Computed values

According to the study of a defect (r2SCAN+rVV10, against HSE06's band edges), the Sb_{Se} defect in Mg₄Se₃S in R3m has a ΔE_f of the defect at midgap under optimal growth conditions for its formation of 1.63 eV.